Calculated properties

Crystal, Symmetry, System, Functional, Remark, Result
Co3AuAl4, "P4/mmm, #123", -, r2SCAN meta-GGA, -, unscreened Drude ħω_p 5.79 eV; energy of the lowest plasmon mode 18.83 eV; solar absorptance at zero transmittance 46 %; luminous transmittance of a 10 nm thick film 33 %; width of the photon-energy range with hyperbolic dispersion 0.00 eV; interband ε2 averaged over 800–2500 nm 12
CuMgF6, "R-3, #148", -, r2SCAN meta-GGA, -, absolute value of eQV_zz/h at the magnesium nucleus 7.34 MHz; Mg NQR frequency ν_NQR (highest line) 2.20 MHz; EFG Vzz (F) 25.0 ×10²¹ V/m²; F-site field-gradient asymmetry parameter 0.14
Y3PdIn3Ge2, P-62m, -, r2SCAN meta-GGA, -, EFG Vzz (In) -11.0 ×10²¹ V/m²; In-site field-gradient asymmetry parameter 0.02; absolute value of eQV_zz/h at the indium nucleus 206 MHz; In NQR frequency ν_NQR (highest line) 34.3 MHz; EFG Vzz (Ge) -10.7 ×10²¹ V/m²; Ge-site field-gradient asymmetry parameter 0.00
Zr2OS3, C2/m, -, r2SCAN meta-GGA, -, shortest Zr–O bond length 2.15 Å; shortest Zr–S bond length 2.53 Å
Ti2MnFe, "P4/mmm, #123", -, r2SCAN meta-GGA, -, total magnetic moment per atom 0.17 μ_B/atom
Sc6Te3Se2S, "C2/m, #12", -, HSE06 hybrid DFT, -, bandgap calculated with spin–orbit coupling (SOC) 0.00 eV
PuO2, "Fm-3m, #225", -, r2SCAN meta-GGA, -, modulus of the Pu atomic spin moment with SO coupling 3.43 μB
Cs5SbS4Br2, Amm2, -, r²SCAN+rVV10, -, distance to the convex hull 74 meV atom⁻¹; cohesive energy (E_coh) 3.20 eV/atom; density 3.55 g cm⁻³; DFT+SOC formation energy -1.367 eV/atom
LiMnInF6, "P42nm, #102", -, r²SCAN+U shifted to the HSE06 gap, -, long-wavelength limit of the optical refractive index n∞ 1.48; electronic part of the relative permittivity (εel) 2.19; 589 nm refractive index 1.49; Δn (long-wavelength limit) 0.025; birefringence at a wavelength of 589 nm 0.025; Abbe number 67
Na5Hf2F13, C2/m, -, GW (G0W0@r²SCAN), -, calculated electronic band gap 11.47 eV
Ni2InGe, "P21/m, #11", -, r2SCAN meta-GGA, -, single-crystal elastic constant C11 184 GPa; single-crystal elastic constant C12 106 GPa; single-crystal elastic constant C13 109 GPa; single-crystal elastic constant C22 216 GPa; single-crystal elastic constant C23 70.9 GPa; single-crystal elastic constant C33 169 GPa
NpAu2Si2, "I4/mmm, #139", -, r2SCAN meta-GGA, -, interband ε2 at 3 eV 15; interband ε2 at 5 eV 8.2
Ca2Au3Zn4Ga, "P-4m2, #115", -, r2SCAN meta-GGA, -, formation energy per atom -0.50 eV/atom
PbFe(SeO4)2, "C2/m, #12", -, r²SCAN+U, -, EFG Vzz (Pb) -16.9 ×10²¹ V/m²; Pb-site field-gradient asymmetry parameter 0.05; EFG Vzz (Fe) 16.8 ×10²¹ V/m²; Fe-site field-gradient asymmetry parameter 0.67; EFG Vzz (Se) -1.27 ×10²¹ V/m²; Se-site field-gradient asymmetry parameter 0.55
Pr2NCl3, "Ibam, #72", -, r2SCAN meta-GGA, -, average Bader volume per Pr atom 19.9 Å3; average Bader volume per N atom 15.7 Å3; average Bader volume per Cl atom 30.0 Å3
PdPt4Se8, "R-3m, #166", -, r2SCAN meta-GGA, -, electronic density of states at the Fermi level N(EF) 0.16 per eV per atom
KCuAlF6, Pnma, -, r2SCAN meta-GGA, elastically unstable, density 3.56 g cm⁻³
CaAgSnTe3, "P21/m, #11", -, r²SCAN+rVV10, -, minimum Ag–Ag interatomic distance 2.77 Å; shortest Ag–Te bond length 2.84 Å; shortest Sn–Te bond length 3.01 Å; shortest Ca–Te bond length 3.23 Å
Pd3GaAs, "Pmc21, #26", -, r2SCAN meta-GGA, -, partial DOS of Pd 4d states at EF per eV and Pd atom 0.26; partial DOS of Ga 4s states at EF per eV and Ga atom 0.067; partial DOS of Ga 4p states at EF per eV and Ga atom 0.26; partial DOS of As 4s states at EF per eV and As atom 0.053; partial DOS of As 4p states at EF per eV and As atom 0.54
Hf6Co5Pt, "Cmmm, #65", -, r2SCAN meta-GGA, -, DOS at the Fermi level (SOC included) 0.49 per eV per atom; E_coh with spin-orbit coupling 5.89 eV/atom
Li2CoRh2O6, "C2/m, #12", -, HSE06 hybrid DFT, -, calculated electronic band gap 1.66 eV
CuAuSe4, P21/m, -, r2SCAN meta-GGA, -, G-modulus 23.7 GPa; Young's modulus of elasticity 59.2 GPa; Poisson's ratio ν 0.25; density 7.06 g cm⁻³; inverse volume compressibility 32.4 GPa; elastic anisotropy index Aᵁ 2.2
Ta2NbMn, "P4/mmm, #123", -, r2SCAN meta-GGA, -, "resistivity × MFP, worst axis 11.3 ×10⁻¹⁶ Ω m²"
Rh4IrAl5, P4/mmm, 193Ir Mössbauer spectrum, r2SCAN meta-GGA, -, Ir Mössbauer isomer shift with respect to iridium metal -0.49 mm/s